Computed values

Within PBEsol with a finer k-mesh on r2SCAN+rVV10 geometries, the short-circuited Rh(110)/Pca2_1-Hf0.5Zr0.5O2(001)/Rh(110) heterostructure (8 cation layers thick, ordered alloy, fcc Rh strained to match the film, abrupt interfaces, single domain, polarization relative to cubic fluorite) (remark: the same calculation in HSE06 missed its lab check) is found to have a hole barrier height for polarization directed toward the interface of 1.69 eV.
a zero-bias junction of FE Hf0.5Zr0.5O2(001) (Pca2_1) with N-terminated NbN(111) on both sides (tFE = 8 cation layers, ordered cations, B1-NbN strained to the FE lattice, abrupt monodomain model, P vs. cubic fluorite) was studied in RPBE on r2SCAN+rVV10 geometries (remark: the same calculation in HSE06 missed its lab check; an electrode reconstructed), where its hole barrier height for polarization directed toward the interface equals 0.78 eV.